Calculated properties

Crystal & Space group & Theory & Remark & Formation energy [eV/atom] & observed \\
\hline
monoclinic YMn3In9 & C2/m & HSE06 & doubtful: it includes the strain energy of another functional's geometry & 0.00 & - \\
Ag$_3$Sn & #194 & LDA & doubtful: it includes the strain energy of another functional's geometry & 0.00 & Ag3Sn (ε, Pmmn): formation enthalpy -16.7 kJ/mol (298 K, nominal composition Ag0.744Sn0.256, tin solution calorimetry) \\
RbKZnTe & #216 & PBEsol & - & -0.46 & - \\
ScRhPtSn & I-4m2 & LAK & doubtful: it includes the strain energy of another functional's geometry & -0.87 & - \\
IrRu$_4$Ni$_3$ & #10 & PBEsol & - & 0.13 & - \\
HgCu8 & I4/mmm & r²SCAN+SOC & - & 0.05 & - \\
ordered Hf$_{0.5}$Zr$_{0.5}$V$_2$MoC$_3$ & #6 & HSE06 & - & -0.49 & - \\
MgCo$_2$AsP & #107 & r²SCAN & doubtful: it includes the strain energy of another functional's geometry & -0.36 & - \\
TiCrIrZn & #216 & PET-OMat-S (machine-learned potential) & - & -0.39 & - \\
YCuPb & #194 & r²SCAN+rVV10 & - & -0.47 & - \\
VWAl & #156 & rev-vdW-DF2 & - & -0.13 & - \\
Ti$_2$MoPt & #123 & HSE06 & - & -0.68 & - \\
ordered Mg$_{0.75}$Zn$_{0.25}$S$_{0.25}$Te$_{0.25}$Se$_{0.5}$ & #38 & vdW-DF2 & - & -1.17 & - \\
MnZrF$_6$ & #148 & mBEEF & - & -3.61 & - \\
Ag$_2$CdSnTeS$_2$Se & #8 & HSE06 & - & -0.39 & - \\
α-CF$_4$ & #15 & rev-vdW-DF2 & - & -1.85 & - \\
Ge$_2$Si$_3$C$_2$ & #160 & LDA & doubtful: it includes the strain energy of another functional's geometry & 0.42 & - \\
NbGeO4 & Cmmm & LDA & doubtful: it includes the strain energy of another functional's geometry & -2.50 & - \\
Au7Al3 & C2/m & LDA & doubtful: it includes the strain energy of another functional's geometry & -0.29 & - \\
EuNiGa$_6$ & #123 & r²SCAN & - & -0.46 & - \\
FeCoPd$_4$Cu$_{10}$ & #12 & PET-OMat-S (machine-learned potential) & - & 0.05 & - \\
ordered In$_{0.5}$Al$_{0.5}$P$_{0.5}$As$_{0.5}$ & #25 & PBEsol & - & -0.33 & - \\
Ru$_3$Te$_4$ & #166 & MACE-MPA-0 (machine-learned potential) & doubtful: it includes the strain energy of another functional's geometry & 0.02 & - \\
Co$_3$Pd & #187 & mBEEF & doubtful: it includes the strain energy of another functional's geometry & 0.02 & - \\